{"formula": "pristine TiN(100) against an amorphous HfO2 surface carrying 6.7 OH groups per nm²", "case": "initial uptake of tetrakis(dimethylamido)hafnium after the inhibitor pyridine (100 Pa; a layer with a one-molecule gap in each cell wherever it stays), partial pressure of the precursor: 10 Pa", "xc": "transition-state theory on optB88-vdW//r2SCAN+rVV10 (no better than guessing on published processes)", "remark": "r2SCAN+rVV10 missed its lab check on sticking probabilities; first steps on ideal surfaces, not a film's selectivity; one patch of a glass that a learned potential made; this approach missed its lab check on selectivity; uptake on TiN(100) is rough", "log₁₀(r(TiN(100))/r(HfO2)), T = 150 °C": -28.8, "log₁₀(r(TiN(100))/r(HfO2)), T = 250 °C": -25.5, "log₁₀(r(TiN(100))/r(HfO2)), T = 350 °C": -23.2}